Computed values

Within AMSET without the carriers' screening of phonons (r2SCAN's bands fitted to HSE06's, with spin-orbit coupling), AlSe in P6_3/mmc, #194 is found to have a hole mobility at room temperature (AMSET) of 89 cm²/Vs, an AMSET power factor S²σ at optimal hole doping at room temperature of 5.7 μW/(cm K²), an AMSET-predicted Seebeck coefficient α at n_h = 10¹⁹ cm⁻³ and T = 300 K of 277 μV K⁻¹, a peak p-type ZT at room temperature with an assumed lattice thermal conductivity of 0.15, an AMSET hole mobility along the second-best axis at room temperature of 19 cm²/Vs and a Fröhlich scattering rate for holes in the pristine material at room temperature of 30.6 per ps. In2Ga4O9 in P-3c1 was studied in hybrid DFT (HSE06), where its heat of formation equals -1.79 eV per atom. Within DFT (r2SCAN), Ti2CoAl8 in P4/mmm, #123 is found to have a shear modulus μ of 81 GPa and a modulus of elasticity of 198 GPa. the (011) Dy4GaS2 surface in Cmcm, #63 was studied in DFT (r2SCAN), where its specific surface energy equals 1.04 J/m2. Within DFT (r2SCAN), Ba2LaPt in P4/nmm, #129 is found to have a heat of formation of -0.63 eV per atom. the (51-2) AgCdInSe3 surface in Cm, #8 was studied in r2SCAN+rVV10, where its specific surface energy equals 0.46 J/m2. Within DFT (r2SCAN), the (01-12) FeCo surface in R-3m, #166 is found to have a specific surface energy of 2.28 J/m2. CuAsO4 in C2/c, #15 (gap: own, wavelength: 193, period: 100, width: 30, height: 150) was studied in Meep, on r2SCAN, where its wire-grid extinction ratio (ER) at λ = 193 nm equals 12.0 dB and its wire-grid polarizer transmittance at 193 nm equals 44 %.